4H-SiC in P6$_3$mc, pair made of a N interstitial defect and a N interstitial defect, 4H polytype, charge -1, spin 1/2, about C1 symmetry, nucleus: C with 4 Si at 1.83 to 1.96 Å, 2.3 Å from the atom with the most spin | HSE06 (remark: this charge is never the stable one) | isotropic ¹³C hyperfine coupling constant 77.7 MHz | b(¹³C) (where A∥ = a + 2b) 11.5 MHz | Voronoi atomic spin population ρ 0.117 electrons | s-projected spin magnetization within the atom's PAW sphere 0.013 electrons | p contribution to the site's PAW-sphere spin magnetisation 0.065 electrons